Calculated properties

Compound, System, Functional, Remark, ΔETS relative to the clean surface (gas-phase reference for both) [eV]
the reaction Mo(N(CH3)2)4* → Mo(CH3NCH2)(N(CH3)2)3* + H* on Mo(321) precovered with 10.8 NH per nm², 1.67 nm² cell, RPBE//rev-vdW-DF2, the clean surface was searched harder than the layer; it binds differently on the clean surface, 2.17
"conversion of adsorbed 1,3-cyclohexadiene into cyclo[CH2CHCHCHCHCH]* and H* on Ru(0001) precovered with 5.9 CH3/nm²", "1.02 nm² cell, chd: 1,3-cyclohexadiene", RPBE//rev-vdW-DF2, -, 1.84
conversion of adsorbed Ir(acac)3 into adsorbed Ir(acac)2 plus adsorbed acac on Ir(211) covered beforehand with 1.1 acac per nm², "1.82 nm² cell, acac: acetylacetonate", RPBE//rev-vdW-DF2, DFT didn't follow the whole path; the clean surface's value is doubtful; it binds differently on the clean surface, 1.13
"conversion of surface-bound Rh(N,N′-dimethylacetamidinato)(CO)2 into Rh(CH3NC(CH3)NCH2)(CO)2* and an adsorbed H atom on a (111) rhodium surface with 10.2 coadsorbed Si atoms per nm²", "1.57 nm² cell, Me-amd: N,N'-dimethylacetamidinate", r²SCAN+rVV10//rev-vdW-DF2, the same calculation in rev-vdW-DF2 missed its lab check on clean surfaces' barriers; the slab's lower magnetic state isn't used; it binds differently on the clean surface, 0.82
MoOBr* → MoBr* + O* on Si-terminated Mo3Si(110) with 17.7 Si/nm² preadsorbed, supercell area of 1.35 nm², rev-vdW-DF2, this method missed its lab check on clean surfaces' barriers; the saddle has no imaginary mode on a rigid slab; the search may have missed a lower arrangement of the layer, -0.36
the reaction NbH3Cp2* → NbH2Cp2* + H* on Si-terminated NbSi2(10-12) precovered with 4.9 I per nm², 2.05 nm² cell, RPBE//rev-vdW-DF2, the surface itself rearranges; it binds differently on the clean surface, 0.73
elementary step Ni(CO)4* → Ni(CO)3* + CO* on NiAl(110) (Al/Ni termination) precovered with 6.4 CO per nm², supercell area of 0.94 nm², optB88-vdW//rev-vdW-DF2, the same calculation in rev-vdW-DF2 missed its lab check on clean surfaces' barriers; the clean surface was searched harder than the layer; it binds differently on the clean surface; the clean surface's value is doubtful, 1.63
AlH(CH3)2* → AlH(CH3)* + CH3* on Al-terminated RuAl(100) with 11.2 CO nm⁻² preadsorbed, supercell area of 1.07 nm², r²SCAN+rVV10//rev-vdW-DF2, "the same calculation in rev-vdW-DF2 missed its lab check on clean surfaces' barriers; the layer rearranges into a higher form than its reference, and a lower one may exist; the barrier may be too low, as DFT didn't follow the whole path; it binds differently on the clean surface", 2.72